Computed values

Within the RPA on a reaction (on r2SCAN's orbitals), YCuS2 in #14 is found to have a mean discharge potential against lithium with a lower cut-off of 0.05 V from the random-phase approximation (RPA) of 0.80 V.